Formula; System; Functional; Remark; Result
Si3H8(ads) → SiH3SiHSiH3(ads) + H(ads) on tetragonal MoSi2(110) (Mo/Si termination); -; harmonic transition-state theory on rev-vdW-DF2; "this method missed its lab check on barriers; an adsorbate has partly split; it probably has a faster way to split"; "log10 of the forward rate constant in s⁻¹ (200 °C) 10.3; log10 of the forward rate constant in s⁻¹ (300 °C) 10.8; log10 of the forward rate constant in s⁻¹ (400 °C) 11.1; log10 of the backward rate constant in s⁻¹ (300 °C, per site at unit coverages) 8.9"
a-InGaZnO4 (cooling rate 3 K/ps); "O atom (neighbours Ga at 1.77 Å (which has 3 O), Ga at 1.83 Å (4 O), Zn at 2.08 Å (5 O); 3.12 Å from the defect) at an O vacancy (charge +2; the missing O was bonded to 1 In, 1 Ga and 1 Zn; nearest metals In at 2.1 Å, Ga at 2.4 Å, Zn at 2.7 Å, Ga at 3.6 Å and Ga at 3.7 Å), convolved with a 1 eV broadening function, energies calibrated on the observed peak of ZnO"; LAK with a full core hole on r2SCAN geometries; "such values missed their lab check; a learned potential made the glass; includes a lasting rearrangement of the glass"; "onset of the O K-edge absorption (where the cross-section reaches 0.25 Mb) 531.00 eV; centroid of the O K-edge absorption (over 528 to 548 eV) 538.71 eV; peak energy of the O K-edge absorption (1st of 5 peaks) 531.4 eV; peak energy of the O K-edge absorption (2nd of 5 peaks) 536.0 eV; peak energy of the O K-edge absorption (3rd of 5 peaks) 537.9 eV; peak energy of the O K-edge absorption (4th of 5 peaks) 543.7 eV"
O vacancy near the monoclinic-HfO2(001)/amorphous-SiO2 interface; 2.6 Å into the monoclinic HfO2 from interface 2, total charge +1, reaction: H in the O vacancy → the vacancy + H on a nearby anion; r2SCAN; "one path at one site in one model; not checked against measurements"; "forward barrier 3.47 eV; reverse barrier 0.35 eV; reaction energy (final less initial state) 3.12 eV"
Si–Ge bond cleavage in Si(OH)2F-GeH3 (a cluster model of SiGe) by HF2⁻ in aqueous solution; 3 extra explicit H2O, [etchant] = 1 M, associative pathway; B3LYP-D4/C-PCM; "this method missed its lab check; ωB97M-V's barriers for Ge and SiGe are far above those from measured etch rates"; Gibbs energy rise at 25 °C (between the two points that set ωB97M-V's barrier) 61.7 kJ/mol
hydroxylated monoclinic ZrO2(001), with 7.5 bridging OH per nm², after adsorbing 3.7 HF per nm²; removal of one surface atom as H2O(g), 1.07 nm² cell; rev-vdW-DF2//r2SCAN+rVV10; "not checked against measurements; an upper bound"; removal energy (at the easiest site found, with any ligands taken from the surface) 1.08 eV
[Zn(C6H15NO3)(H2O)2]²⁺ dissolved in water; "distorted octahedral, singlet, ligand bound by 3 alcohol OH and 1 amine N, protonated at coordinated alcohol O ×3; ligand, in any protonation state: triethanolamine"; B3LYP-D4/C-PCM with no outer waters; -; "bond length from Zn to the ligand's amine N 2.148 Å; shortest bond length from Zn to the ligand's alcohol OH 2.150 Å; longest bond length from Zn to the ligand's alcohol OH 2.167 Å; shortest bond length from Zn to water 2.074 Å; longest bond length from Zn to water 2.131 Å"
gaseous ReCl2; name: rhenium dichloride; binary-encounter-Bethe (BEB) theory on G0W0 levels//ωB97X-D3(BJ); not checked against measurements; "total electron-impact ionization cross section at 70 eV 12.8 Å²; total electron-impact ionization cross section at 100 eV 12.2 Å²; total electron-impact ionization cross section at 200 eV 9.45 Å²; total electron-impact ionization cross section at 500 eV 5.45 Å²; total electron-impact ionization cross section at 1000 eV 3.28 Å²"
product complex of the gas-phase ligand exchange PtH(MeCp)(CH3)2 + AlH3 → PtH2(MeCp)(CH3) + AlH2(CH3); calculated as a singlet; r2SCAN-D4//ωB97X-D3(BJ); not checked against measurements; enthalpy at 298 K relative to the separated reactants -122.4 kJ/mol